HSE06 run on dipotassium hexafluoronickelate (Fm-3m, no. 225), (110) surface, 8.6 Å thin film finished: theoretical direct gap Eg,dir = 4.459 eV